According to PBEsol, intermetallic TaMnCu$_{6}$ [P4/mmm, #123] (remark: doubtful: the cell is unstable against strain in DFT) has an elastic constant C11 of 159.3 GPa, an elastic constant C12 of 179.6 GPa, an elastic constant C13 of 129.2 GPa, an elastic constant C33 of 247.5 GPa and an elastic constant C44 of 92.49 GPa. According to WC, intermetallic FeCoSn$_{4}$ [I422, #97] has a magnetic moment of 0.14 μB/atom.